{"compound": "O migration along the Σ9 (114)[1-10] symmetric tilt GB of bcc Nb", "method": "r2SCAN", "remark": "this method missed its lab check", "substitutional O energy relative to the most stable O site there [eV]": 0.50, "energy penalty for interstitial occupancy by O relative to its most stable state there [eV]": 0.00}
{"compound": "O diffusion along the coincidence interface of Ir(111) with two sheets of graphene", "system": "13:16 surface unit cell match, twist angle 13.9°, graphene strain -0.5% and -0.5%", "method": "RPBE+D4", "remark": "the same calculation in r2SCAN missed its lab check; an idealized interface", "substitutional O energy relative to the most stable O site there [eV]": 1.69, "energy penalty for interstitial occupancy by O relative to its most stable state there [eV]": 0.00}
{"compound": "O diffusion along the coherent interface of W(001) with TiN(001)", "system": "coincidence-site match of 1:1 surface cells, θ = 0°, TiN strain 5.9%, 5.9%", "method": "RPBE", "remark": "the same calculation in r2SCAN missed its lab check; an idealized interface", "substitutional O energy relative to the most stable O site there [eV]": 1.15, "energy penalty for interstitial occupancy by O relative to its most stable state there [eV]": 0.00}
{"compound": "O diffusion along the Σ19 (331)[1-10] symmetric tilt grain boundary in fcc Cu", "method": "PBEsol", "remark": "the same calculation in r2SCAN missed its lab check", "substitutional O energy relative to the most stable O site there [eV]": 0.48, "energy penalty for interstitial occupancy by O relative to its most stable state there [eV]": 0.00}